First-principles data

According to LDA+SOC, ordered Cs0.5K1.5In3 (space group #107) has an atomic volume of 33.9 Å³/atom.